{"compound": "Ba2AuO2Br", "space_group": "R-3m", "system": "neutral Au antisite on the Br site (AuBr), cell size N_atoms = 24", "method": "HSE06", "calculated widest band gap in the vicinity of the Fermi level [eV]": 3.517, "calculated occupied-unoccupied gap [eV]": 3.517}